DFT results

When gaseous Cr(C6H6) (name: (benzene)chromium) is calculated with ωB97X-D3(BJ), the minimum center–ligand bond length r(Cr–C) is 2.827 Å and the longest Cr–C distance from the central atom to a ligand is 2.838 Å.